Simulation summary

intermetallic Ti3Rh4Au [R-3m, #166], neutral Au antisite on the Rh site (11-fold site), 32-atom cell, chemical potentials of the pure elements / HSE06 (remark: doubtful: it includes the strain energy of another functional's geometry) / formation energy 1.82 eV